## RbPbI₃ (#140)
HSE06 results
calculated E_gap: 2.1 eV

## ScAgSeTe (#166)
PET-OMat-S (machine-learned potential) results
lowest Γ-point phonon frequency excluding acoustic modes (imaginary reported as negative): 51.59 1/cm

## NaMgZnBO₃Br₂ (#146)
PBEsol results
lowest Γ-point phonon frequency excluding acoustic modes (imaginary reported as negative): 34.94 1/cm
average ε∞: 2.641
zero-frequency electronic refractive index (directional average): 1.625
optical anisotropy Δn (ne − no): 0.021

## CaAu2Ge2 (I4/mmm), on the lattice of CaPd2Ge2
r2SCAN results
average nearest-neighbor distance ⟨dNN⟩: 2.604 Å
average nearest-neighbor distance at the 4-coordinate Au site: 2.548 Å

## Mg₂SnSiN₄ (#121)
PBEsol results
remark: without LO-TO splitting
top zone-centre optical mode: 775 1/cm

## Rb₂InScS₄ (#10)
r²SCAN+D3(BJ)-ATM results
ΔEf: -1.6 eV/atom

## Y₂InSn (#38)
PBEsol results
ΔEf: -0.7 eV/atom

## LiPbBr₃ (#11)
optB88-vdW results
directionally averaged hole effective mass (harmonic mean): 2.048 m_e

## Au₂SbAsS₄ (#1)
HSEsol results
calculated minimum direct band gap: 2.274 eV

## YZrLi2 (Fm-3m), on the lattice of YZrZn2
PBEsol results
resistivity ρ at 300 K: 49 μΩ-cm

## CoAsO₄ (#12), +1.2% (100) biaxial strain
rVV10 results
lowest Γ-point phonon frequency excluding acoustic modes (imaginary reported as negative): 203.3 1/cm

## CuSc₄AlTe₈ (#111)
HSE06 results
remark: without LO-TO splitting
top zone-centre optical mode: 312 1/cm